Calculated properties

Within r2SCAN, triclinic TlKF3 (space group P-1, #2) is found to have a formation energy of -2.41 eV per atom.
Within r2SCAN, Cu2MnSnSeS3 (space group Cm) is found to have a formation energy of -0.57 eV per atom.
Within r2SCAN, monoclinic BeErRbF6 (space group P21/m, #11) is found to have a formation energy of -3.92 eV per atom.
orthorhombic AlSrON (space group Pca21, #29) was studied in r2SCAN, where its formation energy equals -2.21 eV per atom.
tetragonal In2Au2Ba (space group I4/mmm, #139) was studied in r2SCAN, where its formation energy equals -0.65 eV per atom.
Within r²SCAN+U, monoclinic InFeRbF6 (space group C2, #5) is found to have a formation energy of -2.78 eV per atom.
tetragonal SnPt4Ni3 (space group I4/mmm, #139) was studied in r2SCAN, where its formation energy equals -0.22 eV per atom.
monoclinic ThCuSrSe4 (space group P21/m, #11) was studied in r²SCAN+rVV10, where its formation energy equals -1.61 eV per atom.
Within r2SCAN, hexagonal Rh3Co3CaAs4 (space group P-6m2, #187) is found to have a formation energy of -0.47 eV per atom.
Y2Ni4IrGa3 (space group P-4m2) was studied in r2SCAN, where its formation energy equals -0.54 eV per atom.
Within r²SCAN+U, trigonal NiCeTlF6 (space group P-31c, #163) is found to have a formation energy of -3.06 eV per atom.
Within r2SCAN, NaBCl4 (space group I-42m) is found to have a formation energy of -1.44 eV per atom.
Within r2SCAN, La3EuHf4O14 (space group R-3m) is found to have a formation energy of -3.77 eV per atom.
Within r²SCAN+rVV10, CsPu2Cl8 (space group P4/mmm) is found to have a formation energy of -2.28 eV per atom.
monoclinic UCu2Rb2S4 (space group C2/m, #12) was studied in r2SCAN, where its formation energy equals -1.30 eV per atom.
Within r²SCAN+U, orthorhombic TmCoO3 (thulium cobaltite) (space group Pnma, #62) is found to have a formation energy of -2.67 eV per atom.